Simulation summary

Formula; System; Theory; Remark; Result
2H-MoS2 (P63/mmc) with a substitutional Tc_Mo density of 7.7×10²⁰ cm⁻³ (4.17% of the Mo sublattice); bulk layered, fixed cell of the undoped crystal (r2SCAN+rVV10), periodic neutral dopants, C2v site, SOC excluded; LAK on r2SCAN+rVV10 geometries; "not checked against measurements; another form is close in energy, and other methods may prefer it; the conduction band edge is ill-defined"; "shift on doping of the fourth-lowest level into which the conduction band edge splits (minority spin) 0.127 eV; spectral weight of the fourth-lowest level into which the conduction band edge splits (minority spin) 8 %"
4H-SiC (P63mc) with S on 6.25% of the C sites (3.0×10²¹ cm⁻³); periodic array of neutral dopants, site beside 4 Si (hexagonal), at the undoped r2SCAN lattice, site symmetry 3m, no spin-orbit coupling; TASK on r2SCAN geometries; "not checked against measurements; the structure may be peculiar to so small a cell; another form is close in energy, and other methods may prefer it; the conduction band edge is ill-defined"; "doping-induced shift of the fourth-lowest level in the CB-edge splitting 0.399 eV; CB-edge spectral weight in the fourth-lowest split level 21 %"